Computed values

| Crystal | Symmetry | Theory | Result |
|---|---|---|---|
| Zr6IrCu5 | Cmmm | r2SCAN | net magnetization 0.11 T; degree of spin polarisation at the Fermi energy -9 % |
| Ca<sub>3</sub>In<sub>2</sub>Ga<sub>9</sub> | Immm | r2SCAN | nearest-neighbour spacing d(Ga–Ga) 2.50 Å; nearest-neighbour In–Ga distance 2.80 Å; nearest-neighbour Ca–Ga distance 3.19 Å |
| CsGdHgSe3 | Cmcm | r²SCAN+rVV10 | DOS effective mass m<sub>d</sub>* of the conduction band 0.30 m0; N<sub>C</sub> (300 K) 4.1e+18 per cm³; CB1–CB2 separation within the CBM spin channel 0.48 eV; m<sub>h</sub>* 0.77 m0; m<sub>h</sub>* (DOS) 1.1 m0; effective density of states in the valence band at 300 K 3e+19 per cm³ |
| C<sub>3</sub>H<sub>3</sub>F<sub>3</sub>NNaO<sub>3</sub>S | Pnma | r²SCAN+rVV10 shifted to the HSE06 gap | refractive index for 589 nm light polarised parallel to the a-axis 1.51; index of refraction for b-polarized light (589 nm) 1.48; refractive index for 589 nm light polarised parallel to the c-axis 1.52 |
| La<sub>5</sub>Mg<sub>4</sub>Al | P4/mmm | r2SCAN | occupation n_5d per La atom 2.6; centre of gravity of the occupied La 5d states with respect to the Fermi energy -1.21 eV; occupation n_4f per La atom 0.1; centre of gravity of the occupied La 4f states with respect to the Fermi energy -0.71 eV; occupation n_3p per Al atom 2.0; centre of gravity of the occupied Al 3p states with respect to the Fermi energy -1.48 eV |
| Tl<sub>2</sub>PaTe<sub>3</sub> | C2/m | r²SCAN+rVV10 | occupation n_5s per Te atom 1.7; occupied Te 5s band centre relative to the VBM -10.89 eV; occupation n_5p per Te atom 4.3; occupied Te 5p band centre relative to the VBM -2.37 eV |
| SrIrAs<sub>2</sub> | Cmcm | r2SCAN | second-order elastic constant C<sub>11</sub> 131 GPa; second-order elastic constant C<sub>12</sub> 50.7 GPa; second-order elastic constant C<sub>13</sub> 74.9 GPa; second-order elastic constant C<sub>22</sub> 151 GPa; second-order elastic constant C<sub>23</sub> 71.4 GPa; second-order elastic constant C<sub>33</sub> 148 GPa |
| CoAl<sub>4</sub>B<sub>2</sub>O<sub>10</sub> | P2<sub>1</sub>/c | r²SCAN+U | cobalt site moment 2.56 Bohr magnetons |
| Rh3Zn2Ge2 | R-3m | r2SCAN | bulk resistivity times mean free path along the axis where the product is largest 19.3 ×10⁻¹⁶ Ω m² |
| InGa2Sn | Cmcm | r2SCAN | absorption cross section per unit volume of a small sphere in water from 400 to 700 nm 4.2 μm²/μm³; absorption cross section per unit volume of a small sphere in water from 700 to 1350 nm 1.3 μm²/μm³ |
| Ba<sub>2</sub>IrPtAl<sub>4</sub> | Amm2 | r2SCAN | electronic density of states N(E<sub>F</sub>) with SO coupling 0.54 per eV per atom |
| CaLaAuTe<sub>3</sub> | C2/m | r²SCAN+rVV10 | Bader partial charge averaged over Ca sites 1.49 e; Bader partial charge averaged over La sites 1.72 e; Bader partial charge averaged over Au sites -0.38 e; Bader partial charge averaged over Te sites -0.94 e |
| Ti<sub>4</sub>IrPd | P4/mmm | r2SCAN | ε<sub>2</sub>^inter(3 eV) 14; ε<sub>2</sub>^inter(5 eV) 11 |
| CsRbTeF6 | P3 | r2SCAN | DOS effective mass m<sub>d</sub>* of the conduction band 11 m0; N<sub>C</sub> (300 K) 9.7e+20 per cm³; energy difference between the first and second conduction bands 0.48 eV; m<sub>h</sub>* 9.8 m0; m<sub>h</sub>* (DOS) 14 m0; effective density of states in the valence band at 300 K 1.3e+21 per cm³ |
| Co5Ir3 | Cmmm | r2SCAN | d(log moment)/d(log volume) 0.61; bulk modulus (K) 239 GPa |
| Ag8AlSn2 | P-1 | r2SCAN | electronic density of states N(E<sub>F</sub>) with SO coupling 0.26 per eV per atom |
| Mg2Co3Ni | R-3m | r2SCAN | second-order elastic constant C<sub>11</sub> 215 GPa; second-order elastic constant C<sub>12</sub> 92.0 GPa; second-order elastic constant C<sub>13</sub> 66.8 GPa; second-order elastic constant C<sub>33</sub> 226 GPa; second-order elastic constant C<sub>44</sub> 43.0 GPa; second-order elastic constant C<sub>14</sub> 2.7 GPa |
| MnCoGa | I4mm | r2SCAN | shear elastic modulus 71.4 GPa; modulus of elasticity 186 GPa; Poisson's ratio 0.30; ρ 7.94 g/cm³; bulk modulus (K) 156 GPa; universal anisotropy index A^U 1.6 |
| Sc<sub>3</sub>MnRh<sub>4</sub> | P4/mmm | r2SCAN | reflectance at 450 nm 37 %; reflectance at 550 nm 44 %; reflectance at 633 nm 56 %; reflectance at 650 nm 58 % |
| LaNiRhSn2 | P4/nmm | r2SCAN | ρ 8.41 g/cm³ |
| Fe<sub>14</sub>CoZn | Cmmm | r2SCAN | net magnetization 2.38 T; degree of spin polarisation at the Fermi energy -49 % |
| Tl<sub>3</sub>YNp<sub>2</sub>Te<sub>6</sub> | C2/m | r²SCAN+rVV10 | effective density of states in the valence band at 300 K 3.1e+18 per cm³; ΔE to next VB (same spin) 0.38 eV; energy spacing ΔE between the α- and β-spin valence-band tops 0.27 eV |
| Ta<sub>5</sub>Sb<sub>4</sub> | I4/m | r2SCAN | unscreened intraband plasma energy 2.89 eV; lowest of the three principal unscreened plasma energies 2.77 eV; lowest plasmon excitation energy 19.38 eV; solar absorptance at zero transmittance 47 %; VLT (10 nm film) 26 %; energy width ΔE of the hyperbolic window 0.00 eV |
| Ta<sub>2</sub>W<sub>4</sub>Mo | R-3m | r2SCAN | reflectance at 450 nm 52 %; reflectance at 550 nm 56 %; reflectance at 633 nm 58 %; reflectance at 650 nm 59 % |
| Rb<sub>3</sub>Tl<sub>3</sub>CaBr<sub>8</sub> | R-3m | r²SCAN+rVV10 | Bader partial charge averaged over Rb sites 0.84 e; Bader partial charge averaged over Tl sites 0.68 e; Bader partial charge averaged over Ca sites 1.57 e; Bader partial charge averaged over Br sites -0.77 e |
| PbAm<sub>2</sub>O<sub>2</sub> | I4/mmm | r2SCAN | ε<sub>2</sub>^inter(0.5 eV) 34; ε<sub>2</sub>^inter(0.75 eV) 32; ε<sub>2</sub>^inter(1 eV) 26; ε<sub>2</sub>^inter(1.25 eV) 17; ε<sub>2</sub>^inter(1.5 eV) 9.9; ε<sub>2</sub>^inter(2 eV) 3.2 |
| Tl<sub>2</sub>CuRhF<sub>6</sub> | Fm-3m | r2SCAN | average volume per atom 14 Å3/atom |
| AgAu6Ga2 | Amm2 | r2SCAN | ε<sub>2</sub>^inter(3 eV) 8.0; ε<sub>2</sub>^inter(5 eV) 5.2 |
| Ti3TaGa2N2 | P3m1 | r2SCAN | Ti 3d PDOS at E<sub>F</sub> (states/eV/Ti atom) 0.84; Ta 5d PDOS at E<sub>F</sub> (states/eV/Ta atom) 0.53; Ga 4s PDOS at E<sub>F</sub> (states/eV/Ga atom) 0.006; Ga 4p PDOS at E<sub>F</sub> (states/eV/Ga atom) 0.14; N 2p PDOS at E<sub>F</sub> (states/eV/N atom) 0.061 |
| V<sub>4</sub>GaC<sub>2</sub> | Cmcm | r2SCAN | density of states at the Fermi energy 0.55 per eV per atom |
| Y<sub>2</sub>Co<sub>3</sub>Sn<sub>5</sub> | Cmc2<sub>1</sub> | r2SCAN | Bader partial charge averaged over Y sites 1.60 e; Bader partial charge averaged over Co sites -0.67 e; Bader partial charge averaged over Sn sites -0.24 e |
| Mg<sub>8</sub>IrCu<sub>2</sub> | C2/m | r2SCAN | electronic density of states N(E<sub>F</sub>) with SO coupling 0.34 per eV per atom; cohesive energy with SOC 2.65 eV per atom |